crystal  space group  theory  result
Ni₅RhCu₂  Immm  r²SCAN  Cu–Cu nearest-neighbor distance 2.51 angstrom; Ni–Ni nearest-neighbor distance 2.51 angstrom; Ni–Rh nearest-neighbor distance 2.51 angstrom
CsClF₂  Pnnm  r²SCAN  Cl–F nearest-neighbor distance 1.87 angstrom; Cs–F nearest-neighbor distance 3.03 angstrom
CsCaInSe₃  Cmcm  r2SCAN+rVV10  In–Se nearest-neighbor distance 2.53 angstrom; Ca–Se nearest-neighbor distance 2.98 angstrom; Cs–Se nearest-neighbor distance 3.63 angstrom
PdSe₂S₄Br₂  P-1  r2SCAN+rVV10  S–S nearest-neighbor distance 2.03 angstrom; Se–S nearest-neighbor distance 2.27 angstrom; Pd–Se nearest-neighbor distance 2.41 angstrom; Pd–Br nearest-neighbor distance 2.46 angstrom
Ca₃Ir₂Ga₃  Pnma  r²SCAN  Ir–Ga nearest-neighbor distance 2.47 angstrom; Ca–Ga nearest-neighbor distance 2.92 angstrom; Ca–Ir nearest-neighbor distance 3.06 angstrom
YFeRhSi₂  I-4m2  r²SCAN  Fe–Si nearest-neighbor distance 2.34 angstrom; Rh–Si nearest-neighbor distance 2.34 angstrom; Y–Si nearest-neighbor distance 3.10 angstrom
Hf₂Zr₁₃  P-1  r²SCAN  Hf–Zr nearest-neighbor distance 2.90 angstrom; Zr–Zr nearest-neighbor distance 2.90 angstrom
MgTaIrZn  F-43m  r²SCAN  Mg–Ir nearest-neighbor distance 2.72 angstrom; Mg–Zn nearest-neighbor distance 2.72 angstrom; Ta–Ir nearest-neighbor distance 2.72 angstrom
Au₈GeSb₂  C2/m  r²SCAN  Au–Ge nearest-neighbor distance 2.64 angstrom; Au–Sb nearest-neighbor distance 2.73 angstrom
ZnInSn₂  P4/mmm  r²SCAN  Zn–Sn nearest-neighbor distance 2.99 angstrom; In–In nearest-neighbor distance 3.39 angstrom
KMgInAs₂  C2/m  r2SCAN+rVV10  Mg–As nearest-neighbor distance 2.62 angstrom; In–As nearest-neighbor distance 2.64 angstrom; K–As nearest-neighbor distance 3.28 angstrom
ScMn₅Pt₆  Cmmm  r²SCAN  Mn–Pt nearest-neighbor distance 2.69 angstrom; Sc–Pt nearest-neighbor distance 2.74 angstrom
SrTi₂Ir₂  I4/mmm  r²SCAN  Ti–Ir nearest-neighbor distance 2.56 angstrom; Sr–Ir nearest-neighbor distance 3.32 angstrom
C₄H₆EuN₃O₇  P3₂21  r2SCAN+rVV10  O–H nearest-neighbor distance 0.96 angstrom; C–O nearest-neighbor distance 1.25 angstrom; N–N nearest-neighbor distance 1.32 angstrom; C–N nearest-neighbor distance 1.35 angstrom; Eu–O nearest-neighbor distance 2.34 angstrom
Na₃SmY₂S₆  C2/m  r²SCAN  Y–S nearest-neighbor distance 2.75 angstrom; Sm–S nearest-neighbor distance 2.80 angstrom; Na–S nearest-neighbor distance 2.90 angstrom
Sr₂Pd₃Ga₄Al  P-4m2  r²SCAN  Pd–Ga nearest-neighbor distance 2.55 angstrom; Ga–Al nearest-neighbor distance 2.60 angstrom; Sr–Ga nearest-neighbor distance 3.30 angstrom
LiAlP₄O₁₂  Pbcn  r²SCAN  P–O nearest-neighbor distance 1.47 angstrom; Al–O nearest-neighbor distance 1.88 angstrom; Li–O nearest-neighbor distance 1.88 angstrom
NbMoPt₁₄  P4/mmm  r²SCAN  Mo–Pt nearest-neighbor distance 2.74 angstrom; Nb–Pt nearest-neighbor distance 2.75 angstrom; Pt–Pt nearest-neighbor distance 2.75 angstrom
CaFe₂Si₂B  P4/mmm  r²SCAN  Fe–B nearest-neighbor distance 1.99 angstrom; Fe–Si nearest-neighbor distance 2.41 angstrom; Ca–B nearest-neighbor distance 2.62 angstrom
Sc₅As₄P  I4/m  r²SCAN  Sc–P nearest-neighbor distance 2.68 angstrom; Sc–As nearest-neighbor distance 2.72 angstrom
Zr₂CuAl₈  P4/mmm  r²SCAN  Cu–Al nearest-neighbor distance 2.47 angstrom; Al–Al nearest-neighbor distance 2.75 angstrom; Zr–Al nearest-neighbor distance 2.85 angstrom
Ba2CuSb2  C2/m  r2SCAN+rVV10  Cu–Sb nearest-neighbor distance 2.57 angstrom; Ba–Sb nearest-neighbor distance 3.50 angstrom
Na₃Pu₃SbSe₈  R-3m  r2SCAN+rVV10  Sb–Se nearest-neighbor distance 2.85 angstrom; Pu–Se nearest-neighbor distance 2.88 angstrom; Na–Se nearest-neighbor distance 2.99 angstrom
Cu₅Sb  Cmmm  r²SCAN  Cu–Cu nearest-neighbor distance 2.51 angstrom; Cu–Sb nearest-neighbor distance 2.68 angstrom
Rb6Au2Br3Cl  C2/m  r2SCAN+rVV10  Rb–Cl nearest-neighbor distance 3.33 angstrom; Rb–Br nearest-neighbor distance 3.38 angstrom; Rb–Au nearest-neighbor distance 3.41 angstrom
NiOTe  P4/nmm  r²SCAN  Ni–O nearest-neighbor distance 2.02 angstrom; Ni–Te nearest-neighbor distance 2.60 angstrom
Y₂PdGeSi  C2/m  r²SCAN  Si–Si nearest-neighbor distance 2.47 angstrom; Pd–Si nearest-neighbor distance 2.48 angstrom; Ge–Ge nearest-neighbor distance 2.64 angstrom; Y–Ge nearest-neighbor distance 2.94 angstrom; Y–Si nearest-neighbor distance 2.98 angstrom
Li₃Mg₅SnAs₃  R3m  r²SCAN  Li–As nearest-neighbor distance 2.61 angstrom; Mg–As nearest-neighbor distance 2.68 angstrom; Mg–Sn nearest-neighbor distance 2.77 angstrom
CmS  Fm-3m  r²SCAN  shortest Cm–S bond length 2.81 angstrom
La₃ZnIn₂  P4/mmm  r²SCAN  La–Zn nearest-neighbor distance 3.25 angstrom; La–In nearest-neighbor distance 3.42 angstrom
SrEu₂Ti₂O₇  I4/mmm  r²SCAN  Ti–O nearest-neighbor distance 1.95 angstrom; Eu–O nearest-neighbor distance 2.38 angstrom; Sr–O nearest-neighbor distance 2.76 angstrom
ZrPdAu  I4mm  r²SCAN  Pd–Au nearest-neighbor distance 2.85 angstrom; Zr–Pd nearest-neighbor distance 2.85 angstrom